3C-SiC [F-43m], As migration by the vacancy mechanism, path: the lowest for long-range travel, on Si's site, paired with a vacancy of Si, charge 0; r2SCAN (remark: a rival form or path lies close; not checked against measurements); migration volume (positive if pressure raises the barrier): 9.7 Å³; minimum ∂E_m/∂ε_biax over orientations, (001) plane, tensile strain positive: -279 meV/%; highest slope of migration energy vs. tensile biaxial strain in the (001) plane among hop orientations: -18 meV/%; smallest signed change in migration barrier per unit tensile strain over all orientations, uniaxial stress along [110]: -149 meV/%; maximum strain derivative of the migration barrier over orientations, uniaxial stress along [110] (tensile strain positive): 63 meV/%
pristine Cu2O(111), C atom (bonded to 2 H, C and S) of intact adsorbed EtSH, adsorbed at an areal density of 0.81/nm²; HSE06 ΔSCF on r²SCAN+rVV10 geometries (remark: its lab check passed, but had no case like this; another termination may be more stable; the surface is metastable, as it has a lower form; less sure, as electrons probably drifted into a level that the hole pulls down); C 1s binding energy (referenced to the vacuum level of the adsorbate-free surface, calibrated to one measured line): 291.07 eV
gas-phase ion-pair formation e⁻ + Ru(acac)2(cod) → Ru(acac)2⁻ + cod⁺ + e⁻, acac: acetylacetonato, cod: 1,5-cyclooctadiene; ωB97M-V//ωB97X-D3(BJ) (remark: not checked against measurements); 0 K thermochemical threshold energy: 9.82 eV
hydroxylated bixbyite In2O3(111) surface with a bridging OH density of 3.4 nm⁻², reaction O-H* + InBr3 → O-InBr2* + HBr (first ligand exchange), slab model with a 1.78 nm² lateral cell; r²SCAN+rVV10 (remark: the saddle may be that of another motion); zero-point vibrational contribution to the activation energy out of the adsorbed precursor state: -0.14 eV; change in the transition-state energy on including ZPE, versus separated reactants: -0.12 eV
zinc-blende AsGa, defect pair of tin substituting for gallium and a hydrogen interstitial defect (Sn_Ga–H_i), charge +1, spin 1/2, about C3v symmetry, nucleus: Sn with 4 As at 2.60 to 2.95 Å, part of the defect and with the most spin; PBEsol on HSE06 geometries (remark: this charge is never the stable one); net spin within the atom's Voronoi cell: 0.253 electrons
monoclinic O2Zr, titanium substituting for zirconium (TiZr), total spin moment of 0 μB in the 0 charge state and 1 μB in the -1 charge state; HSE06; generalised configuration coordinate offset ΔQ between the 0 and -1 charge states: 1.56 amu^½ Å; max. atomic displacement, 0/-1: 0.14 Å
RuCp2 + clean GaP(110) adsorption system, molecular adsorbate, areal density 0.80 nm⁻²; RPBE-D3//r²SCAN+rVV10 (remark: the same calculation in r2SCAN+rVV10 missed its lab check); electronic adsorption energy ΔE_ads, exothermic negative: -0.54 eV
Si28B24N54C8H10 model of amorphous SiBCN with 8 at.% hydrogen, reaction Si-N + CH3OH → Si-OCH3 + H-N of one molecule with one Si-N bond, mean value for 3 representative bonds; r²SCAN on r²SCAN+rVV10 geometries (remark: barely checked against measurements; the glass is a bond-switching model; this glass's gap and easiest reactions may be those of defects; probably about 0.2 eV too low, to judge by coupled cluster on molecules; many such bonds gave no path; at some sites the attacked bond doesn't fully break); transition state energy E_TS (referenced to the free gas and pristine glass): 3.14 eV; E_TS − E(lowest state of the molecule beside the bond): 2.81 eV
amorphous 2:1:2 indium-gallium-zinc oxide, O atom (bonded to 2 In and 1 Ga; 3.76 Å from the defect) at an O vacancy (charge 0; the missing O was bonded to 1 In, 1 Ga and 1 Zn; nearest metals Ga at 1.6 Å, In at 1.6 Å, Zn at 2.0 Å, In at 3.3 Å and Zn at 3.4 Å); LAK on r²SCAN geometries (remark: such values missed their lab check; a learned potential made the glass); ¹⁷O quadrupole coupling constant (C_Q): 3.67 MHz
HfO2 [Pca21], defect pair of titanium substituting for hafnium and a hydrogen interstitial defect (Ti_Hf–H_i), spin-1/2 center with charge -2 and roughly C1 symmetry; DD-PBE0 on HSE06 geometries (remark: the electron may be partly the host's own); integrated spin density summed over all H sites: 0.01 electrons; integrated spin density summed over all Hf sites: 0.02 electrons; integrated spin density summed over all O sites: 0.06 electrons; integrated spin density summed over all Ti sites: 0.92 electrons
Ta(CH3O)4* + CH3O* formation from Ta(CH3O)5* on the (10-11) plane of ε-TaN with a terminating N layer; rev-vdW-DF2; Ta-O separation at the saddle point for the dissociating bond: 2.79 Å; imaginary frequency of the transition state (magnitude, rigid slab): 114 cm^-1; net QTAIM charge on the adsorbate in the transition state: -0.59 e; ZPE correction to the forward barrier: 0.01 eV
tungsten at the Σ9 (114)[1-10] symmetric tilt grain boundary in fcc iridium, solute swapped for an Ir atom 1.8 Å from the plane of the boundary, one per 1.25 nm² of boundary area; r2SCAN (remark: this method missed its lab check); ΔE_seg (bulk Ir substitutional reference, negative = exothermic segregation): 0.00 eV
O vacancy with 2 added H atoms near the amorphous La2O3/amorphous SiO2 interface, distance from interface 1 into the amorphous La2O3: 0.5 Å; r2SCAN (remark: one site in one model; a nearby site is lower; a lower state of another sort isn't counted; includes a wider rearrangement of the stack; a lower structure may be missing; not checked against measurements); passivation reaction energy at the midgap Fermi level of amorphous La2O3, chemical potential set by H2 molecules (negative if exothermic): -1.28 eV
W on Hf's site near the interface of monoclinic HfO2(001) on amorphous SiO2, 1.1 Å into the monoclinic HfO2 from interface 2, at a site bonded to 7 O, Fermi level at the VBM of monoclinic HfO2, against bcc W and hcp Hf; r2SCAN (remark: one site in one model; not checked against measurements); E_form(q = +2): 0.83 eV; E_form(q = +1): 3.31 eV; E_form(q = 0): 6.39 eV; E_form(q = -1): 10.80 eV
amorphous SiO2 with 4.1 OH per nm², reaction O-H* + Si2Cl6 → O-SiCl3* + SiHCl3 (first ligand exchange; SiCl3 = trichlorosilyl), 1.45 nm² cell; rev-vdW-DF2//r²SCAN+rVV10 (remark: r2SCAN+rVV10 missed its lab check on barriers; a lower path may exist; one patch of a glass that a learned potential made); E_act (adsorbed reactants → TS): 1.55 eV; E(TS) − E(separated reactants): 0.87 eV; reverse barrier from the adsorbed products: 2.74 eV; overall activation energy (maximum energy increase from any state to any later state, including desorption): 1.55 eV
In-Zn-O in the amorphous phase (In:Zn at. ratio 5:1), O atom (bonded to 3 In and 1 Zn; 3.70 Å from the defect) at an O vacancy (charge +2; the missing O was bonded to 2 In and 2 Zn; nearest metals Zn at 2.3 Å, In at 2.4 Å, In at 2.4 Å, Zn at 2.7 Å and In at 3.8 Å); LAK on r²SCAN geometries (remark: such values missed their lab check; a learned potential made the glass; the sign means little, as η is near 1); ¹⁷O quadrupole coupling constant (C_Q): -2.89 MHz